{"formula": "a-InGaZnO₄ model prepared by cooling at 3 K/ps", "case": "O atom (bonded to 1 In, 1 Ga and 1 Zn; to 2 In, 1 Ga and 1 Zn without the defect; 3.70 Å from the defect) at interstitial H (charge -1; as a hydroxyl; nearest metals Ga at 2.4 Å, In at 2.6 Å, Ga at 2.7 Å, Ga at 2.9 Å and Zn at 3.1 Å)", "xc": "r2SCAN meta-GGA", "remark": "not checked against measurements; a learned potential made the glass; metals trap two of the electrons, and in HSE06 such forms are almost never as stable as charge +1; without the cell's charged background, about 0.2 eV higher per unit of positive charge; with the core hole its sign may differ", "initial-state O 1s binding energy relative to the average for oxygen in the defect-free film [eV]": 0.14, "initial-state oxygen 1s core-electron binding energy minus that of the same atom without the defect [eV]": -0.24}
{"formula": "CH₄ on the bare rhodium (111) surface", "case": "coverage 1.01 × 10¹⁴ cm⁻², molecular state", "xc": "vdW-DF2", "remark": "the same calculation in r2SCAN+rVV10 missed its lab check", "E_ads (negative for stable adsorption) [eV]": -0.14}
{"formula": "(2×1)-reconstructed silicon (100) surface with one fluorine atom bonded to each dimer atom", "case": "one impact of a neutral 25 eV Ar atom, incident along the normal, on a line that passes 1.28 Å from F 1.5 Å above the top and 1.26 Å from Si at the top, slab at 0 K, depths below the host's highest atom, negative above it", "xc": "r2SCAN molecular dynamics", "remark": "one trajectory, not a mean", "distance between the projectile and the closest atom at time 1.2 fs [angstrom]": 3.24, "distance between the projectile and the closest atom at time 7.1 fs [angstrom]": 2.65, "distance between the projectile and the closest atom at time 13.1 fs [angstrom]": 2.12, "distance between the projectile and the closest atom at time 19.3 fs [angstrom]": 1.78, "distance between the projectile and the closest atom at time 20.6 fs [angstrom]": 1.77, "distance between the projectile and the closest atom at time 26.2 fs [angstrom]": 1.96}
{"formula": "amorphous SiO2 with 4.1 Si-CH3 per nm²", "case": "surface Si atom (bonded to 4 O, and to O of the adsorbate; 3.2 Å below the adsorbate-free surface's top heavy atom) beside intact adsorbed AlMe2(OiPr), coverage 0.69 per nm²", "xc": "r2SCAN ΔSCF on r2SCAN+rVV10 geometries", "remark": "its lab check passed, but had no case like this; one small patch, and a learned potential made the glass", "Si 2p3/2 XPS binding energy referred to the vacuum level of the surface before adsorption and calibrated to a single measured peak [eV]": 108.40, "Si 2p3/2 CLS relative to the substrate component [eV]": 0.31, "initial-state component of the Si 2p3/2 binding energy shift with respect to the substrate line [eV]": 0.54, "Si 2p3/2 final-state shift vs. the substrate line [eV]": -0.23}
{"formula": "MgCl2(10-14)", "case": "reaction Mg(C2H5)2* → Mg vacancy + Mg(C2H5)2(g) at a top Mg atom (originally bonded to 5 Cl), 1.56 nm² cell", "xc": "ωB97M-V//r2SCAN+rVV10", "remark": "not checked against measurements", "desorption energy of the etching product [eV]": 2.50}
{"formula": "orthorhombic NiSi", "sg": "Pnma", "case": "cleavage fracture on (001) planes, structure type: MnP, cell edges: b < a < c, plane spacing at cut: 0.93 Å, termination: Si (both sides)", "xc": "RPBE on rescaled r2SCAN geometries", "remark": "not checked against measurements", "work of cleavage into two relaxed (1×1) surfaces [J/m2]": 3.41, "unrelaxed cleavage energy (total for both faces) [J/m2]": 3.59, "σ_max of the rigid traction–separation curve (estimated at the r²SCAN peak position) [GPa]": 26.4}
{"formula": "gas-phase formation of ZrHF₃ and SiH₃SiH₂F from ZrF₄ and Si₂H₆ via ligand exchange", "xc": "ωB97M-V//ωB97X-D3(BJ)", "κ_Eck at 100 °C for the highest-lying TS": 1, "κ_Eck at 200 °C for the highest-lying TS": 1, "κ_Eck at 300 °C for the highest-lying TS": 1, "κ_Eck at 400 °C for the highest-lying TS": 1}
{"formula": "Ta(NtBu)(NMe2)3 adsorbed on bare Cu(111)", "case": "coverage 0.67 × 10¹⁴ cm⁻², molecular state", "xc": "r2SCAN+rVV10", "shortest interfacial Ta-Cu bond, adsorbate Ta to substrate Cu [angstrom]": 2.86, "shortest interfacial N-Cu bond, adsorbate N to substrate Cu [angstrom]": 2.04, "largest Δd(Ta-N) on adsorption [angstrom]": 0.219, "largest Δd(C-N) on adsorption [angstrom]": 0.022}
{"formula": "the 180° domain wall on (010) in polar orthorhombic (Pca21) Hf0.5Zr0.5O2", "case": "with the tetragonal pattern kept and the polar layers shifted by half a cell, cations ordered in planes that alternate along b", "xc": "r2SCAN+rVV10", "remark": "not checked against measurements; the cell's two walls differ", "E_DW [mJ/m²]": 344.2, "domain-wall migration barrier for a one-step shift of the whole wall, with O staying in its cation tetrahedron [mJ/m²]": 74.5, "electric field at which the rigid-wall migration barrier vanishes at 0 K, with oxygen staying inside its cation tetrahedron [MV/cm]": 3.6}
{"formula": "substitutional N at the O site in a-InGaZnO with In:Ga:Zn = 1:1:2", "case": "-1 charge state, nitride N coordinated by one Zn (1.90 Å) and three In (2.09, 2.12, 2.18 Å)", "xc": "r2SCAN meta-GGA", "remark": "a learned potential made the glass", "highest harmonic wavenumber of the defect with the host atoms frozen [cm⁻¹]": 656, "Bader effective charge of that N [e]": -1.51}
{"formula": "monoclinic HfO2", "sg": "P21/c", "case": "F on O's site next to a vacancy of O, on the O site with 4 Hf neighbours at a mean 2.20 Å and the O site with 3 Hf neighbours at a mean 2.08 Å, net spin 1 μB at charge +2 and 0 μB at charge +1, in a metastable form at charge +2", "xc": "HSE06 hybrid DFT", "remark": "the pair isn't bound at some charges; such values missed their lab check", "E(q = +2, R_eq of q = +1) − E(q = +2, R_eq of q = +2) [eV]": 1.00, "electron–phonon coupling strength (Huang–Rhys factor) in charge state +2, from the geometry of charge state +1": 31, "ħΩ (charge +2, +2/+1 configuration coordinate) [meV]": 26, "E(q = +1, R_eq of q = +2) − E(q = +1, R_eq of q = +1) [eV]": 1.00, "electron–phonon coupling strength (Huang–Rhys factor) in charge state +1, from the geometry of charge state +2": 30, "ħΩ (charge +1, +2/+1 configuration coordinate) [meV]": 27}
{"formula": "(0001) face of ruthenium with 25% of its hcp hollows filled by oxygen in a 2×2 superstructure", "case": "C atom (in C2H6N; bonded to 3 H and N; C-N 1.47 Å) of the adsorbed product of the step SiMe3(NMe2) → SiMe3* + NMe2*, at a coverage of 0.99/nm²", "xc": "PBEsol ΔSCF on r2SCAN+rVV10 geometries", "remark": "not checked against measurements; the product may have lower forms", "C 1s core-electron binding energy shift (ΔCEBE) from C with 3 H and one N as bonded neighbours in an isolated DMATMS molecule, adsorbate-free work function added [eV]": -0.73}
{"formula": "adsorbate-free Co(0001) surface", "case": "ordered monolayer of the phosphonic acid C11H25O3P (R-PO(OH)2 → RPO3H* + ½ H2, R = undecyl), 4.76 molecules/nm², 1 per cell", "xc": "BEEF-vdW on rev-vdW-DF2 geometries", "remark": "not checked against measurements", "energy change per molecule on reaction of the gas with the uncoated surface (negative if energy is released) [eV]": -1.91, "work function of the unfunctionalized surface [eV]": 5.14}
{"formula": "SrAg2Si2", "sg": "I4/mmm", "xc": "RPBE + Boltzmann transport", "remark": "the same calculation in r2SCAN missed its lab check", "ρ_ph along the a axis at 673 K [uOhm cm]": 33.5, "c-axis phonon-limited resistivity at 673 K [uOhm cm]": 20.1, "orientationally averaged phonon-limited resistivity at 673 K [uOhm cm]": 27.4}
{"formula": "β-Si3N4(0001) with 6.0 OH and 6.0 NH per nm²", "case": "etch step (*N)2(*NH)Si(OH) + HF(g) + HF(g) → (*N)2SiF(OH)···*NH2 + HF(g) (HF adding across the Si-N back bond (to *NH), with a second HF as the proton's relay), 1.50 nm² cell", "xc": "rev-vdW-DF2//r2SCAN+rVV10", "remark": "r2SCAN+rVV10 missed its lab check on barriers; a higher saddle may lie on the way; the surface is metastable, as it has a lower form", "E_a (from the adsorbed state) [eV]": 0.87, "E_TS (relative to separated reactants) [eV]": -0.24, "reverse energy barrier ΔE‡ relative to an intermediate [eV]": 0.79, "effective barrier (largest energy rise from an earlier to a later state along the pathway, including desorption) [eV]": 1.53}
{"formula": "rock-salt MgO with 1 Be for Mg in 16 formula units", "case": "(111) film at 0% biaxial strain, space group R3m, pseudocubic axes a ≤ b ≤ c", "xc": "r2SCAN+rVV10", "remark": "this method missed its lab check; r2SCAN+rVV10 missed a lab check of how strain shifts anatase's soft mode", "soft-mode frequency (E ∥ a) [cm⁻¹]": 414, "soft phonon frequency for polarization along b [cm⁻¹]": 414, "soft phonon frequency for polarization along c [cm⁻¹]": 414, "fraction of the a-axis ionic permittivity due to the soft mode": 0.20, "soft-mode fraction of the ionic dielectric constant along b": 0.28, "proportion of the ionic dielectric response along c arising from the soft phonon": 0.20}
{"formula": "IrO(CH₂CHCH₂) adsorbed on the Ir(111) surface", "xc": "rev-vdW-DF2", "total net Bader charge summed over the adsorbate atoms [e]": -0.09, "change in work function due to adsorption of one adsorbate per 1.03 nm² [eV]": -0.37, "maximum harmonic vibrational wavenumber of the adsorbate [cm⁻¹]": 3014}
{"formula": "bare W(110)", "case": "reaction C5H7O2* + H2O → Hacac + OH* at a full inhibitor layer of acetylacetone (enol) (bound by Hacac → C5H7O2* + ½ H2; 2.7 per nm²), 1.48 nm² cell, gas at 10 Pa", "xc": "transition-state theory on rev-vdW-DF2//r2SCAN+rVV10", "remark": "r2SCAN+rVV10 missed its lab check on layers' densities and losses; the loss may only thin the layer", "log10 of the net rate per site in s⁻¹ at 150 °C, for this reaction in the absence of competing ones": -17.1, "log10 of the net rate per site in s⁻¹ at 250 °C, for this reaction in the absence of competing ones": -12.2, "log10 of the net rate per site in s⁻¹ at 350 °C, for this reaction in the absence of competing ones": -8.8, "log10 of the net rate per site in s⁻¹ at 450 °C, for this reaction in the absence of competing ones": -6.4}
{"formula": "ZrO2", "sg": "P42/nmc", "case": "interstitial Pd", "xc": "r2SCAN with HSE06 band edges", "remark": "a lower state may be missing; such peaks were too low in GaN", "peak emission energy E_em for hole capture at charge +1 (if radiative) [eV]": 1.79}
{"formula": "one Sc atom on free-standing pristine monolayer 1H-MoTe2", "case": "at the transition state for passing through", "xc": "r2SCAN+rVV10", "E_def(sheet) [eV]": 3.69}
{"formula": "Al3Sc", "sg": "Pm-3m", "case": "free-standing 1.88 nm thick (110) film, 13 atomic layers, both faces Al-terminated", "xc": "PBEsol on rescaled r2SCAN geometries", "remark": "not checked against measurements", "excess energy with respect to bulk at 0 K with metallic aluminum as the reference for surplus atoms [eV/atom]": 0.159, "excess energy normalised by nominal surface area (T = 0 K, extra atoms referred to aluminum metal) [J/m2]": 1.41}
{"formula": "initially clean Mo(110) after adsorption of 14.3 H atoms per nm²", "case": "surface unit cell of 0.84 nm²", "xc": "r2SCAN+rVV10", "number of severed backbonds in the slab cell": 0.0}
{"formula": "a-Ta₂O₅", "case": "reaction Ta-O + NH3 → Ta-NH2 + H-O of one molecule with one Ta-O bond, at one 1.92 Å bond picked for a low product, with the attacked Ta bonded to 5 O, and the leaving O to 2 Ta at an angle of 153° to the bond, at the transition state", "xc": "r2SCAN+rVV10", "remark": "a learned potential made the glass; the attacked bond doesn't fully break", "imaginary normal-mode frequency with the remainder of the glass matrix immobilized [cm⁻¹]": 248, "d(Ta–O) between the attacked and leaving atoms [angstrom]": 2.28, "distance between the attacked Ta and the N of the molecule [angstrom]": 2.05, "N(molecule)–H(transferred) distance [angstrom]": 1.63, "O(leaving)–H(transferred) distance [angstrom]": 1.05}
{"formula": "fluorinated α-Al₂O₃ (0001) surface with an F coverage of 10.2 nm⁻²", "case": "reaction Al* + 3 F* + 3 C2H6(g) → Al vacancy + Al(C2H5)3(g) + 3 HF(g) at a top Al atom (originally bonded to 3 F and 3 O), 1.37 nm² supercell with the surface rebuilt", "xc": "ωB97M-V//r2SCAN+rVV10", "remark": "r2SCAN+rVV10 missed its lab check on which materials etch; the starting site has a lower form; the surface has many rebuilt forms, and lower ones may exist", "ΔE_rxn per atom removed (overall reaction) [eV]": 10.66}
{"formula": "perovskite SrHfO3 with 1 Y for Hf and 1 F for O in 8 formula units", "case": "lowest arrangement found, stress-free, space group P1, pseudocubic axes a ≤ b ≤ c", "xc": "PBEsol on r2SCAN+rVV10 geometries", "remark": "not checked against measurements", "average Born effective charge of Sr along the a axis [e]": 2.49, "mean Born charge of strontium in the b direction [e]": 2.50, "site-averaged BEC of Sr along c [e]": 2.50, "average Born effective charge of Hf along the a axis [e]": 5.51, "mean Born charge of hafnium in the b direction [e]": 5.64, "site-averaged BEC of Hf along c [e]": 5.61}
{"formula": "ClF₃ adsorption on clean Ia-3 In₂O₃(111)", "case": "coverage 0.56 per nm², reacted: split into F2Cl (on In and O) and F (on In), 1 Cl-F bond opened", "xc": "HSE06-D3//r2SCAN+rVV10", "remark": "not checked against measurements; other products may be lower", "adsorption energy with surface reaction, referenced to the gas-phase molecule (exothermic negative) [eV]": -4.00}